Simulation summary

DFT-PBEsol run on Ti2Fe2Rh2GaAl in P-4m2, #115, neutral Ti-on-Fe antisite defect, 32-atom cell (remark: doubtful: the moment doesn't fit the electron count, so bands are partly filled on this k-mesh) finished: net spin magnetic moment per cell = 2.222 μ_B, largest on-site spin moment = 1.073 μ_B
DFT-r2SCAN run on In5Al2As6Sb in Cm, #8, neutral H interstitial, 28-atom cell, from the pure elements (remark: doubtful) finished: ΔEf = 1.79 eV
DFT-PBEsol run on TaNbW2Mo4 in P2/m, #10 (remark: doubtful) finished: alloy formation enthalpy from the P2/m parent compounds TaNb3Mo4 and TaW3Mo4 = -17.53 meV/atom
DFT-HSE06 run on Ag2GeSbS4 in Pmn21, #31, N replacing S (site 2 of 3), 1 in 16 (remark: doubtful: the cells may differ in a second way, such as a distortion that only some of them made, so their differences needn't come from the stated change) finished: substitution energy E_sub = 1.11 eV
PET-MAD-S 1.6 (machine-learned potential) run on Ta7MoSi4 in C2, #5, middle pair finished: binding energy Eb of the defect pair (negative for attraction) = -0.023 eV
DFT (LDA) run on In5NP4 in R3m, (11-20) surface, 4.0 Å film finished: VBM depth below vacuum = 5.63 eV
HISS run on Co2Ni3Al2 in C2/m, #12, (100) surface, 11.2 Å film finished: calculated band gap Eg = 0.00 eV
r²SCAN+D3(BJ) run on 2H-NbTe2 in P63/mmc, sheet, 3 layers finished: cleavage energy = 0.53 J/m^2